CoRh (space group C2/m) | MACE-MPA-0 (machine-learned potential) (remark: without LO-TO splitting) | ω_max(Γ) 215 cm⁻¹
In₄NPAs₂ (space group P1, triclinic), 54% unlike-species pairs, Cm ordering | DFT (PBE) (remark: doubtful: it relaxed to a cell whose proportions differ from the given one's by over 8%) | ΔE relative to the Cm ordered structure (46% unlike pairs) -18.11 meV atom⁻¹
defect chalcopyrite HgGa₂Se₄, under biaxial strain of -1% in the (001) plane | DFT (PBEsol) | volume per atom 25 Å³ per atom
Mn₂Al₂PbSn (space group P4mm, tetragonal), in the Mn₂Al₂PbGe lattice | MS2 | total magnetic moment per atom 0.6 μ_B/atom